Simulation summary

## CdHg5Se5S (#6)
GGA-PBE results
mixing energy relative to CdHg5S6 and CdHg5Se6 in the Pm structure: 1.640 meV atom⁻¹